{"formula": "trigonal ordered Sn₁.₅Ge₀.₅C", "sg": "#156", "xc": "r²SCAN", "cell volume per atom [A^3/atom]": 19.8}
{"formula": "B4P3N", "case": "sheet", "xc": "MACE-MPA-0 (machine-learned potential)", "highest phonon frequency at q = 0 for the cell used in the calculation [cm^-1]": 776.9}